First-principles data

Ra2GdBiO6 [R-3] / r2SCAN / magnetic moment 0.00 μB per atom
Fr2NaCdF6 [Fm-3m, cubic] / r2SCAN / magnetic moment 0.10 μB per atom
Ti2VAl [Cmcm, orthorhombic] / r2SCAN / magnetic moment 0.47 μB per atom
Sc4IrSb [P21/m, monoclinic] / r2SCAN / magnetic moment 0.19 μB per atom
Mg5Ti [Pmma, orthorhombic] / r2SCAN / magnetic moment 0.00 μB per atom
Ti2Pd2InAl [P-6m2, hexagonal] / r2SCAN / magnetic moment 0.00 μB per atom
C10H8N4O6V [P21, monoclinic] / r2SCAN+rVV10 / magnetic moment 0.03 μB per atom
Cr2NiPd6 [Fmmm, orthorhombic] / r2SCAN / magnetic moment 0.00 μB per atom